Computed values

Crystal	Symmetry	System	Functional	Result
Sr2CaRuO6	P21/c	-	GAM	electronic density of states near the Fermi level (within about 0.4 eV) 0.350 states/eV per atom; near-EF spin polarization 91.58 %; maximum spin magnetic moment on a single atom 1.405 Bohr magnetons
Cd3Se2Te	Imm2	-	SOGGA11	computed max. energy gap near EF 1.716 eV; computed HOMO-LUMO gap 1.716 eV
Mg15Mn	P-6m2	-	HSE06	electronic density of states near the Fermi level (within about 0.4 eV) 0.349 states/eV per atom; near-EF spin polarization -5.89 %; maximum spin magnetic moment on a single atom 4.665 Bohr magnetons
La2ZnN2	I4/mmm	phosphorus substitutional on nitrogen, 1 out of 10	HSE06	electronic density of states near the Fermi level (within about 0.4 eV) 0.255 states/eV per atom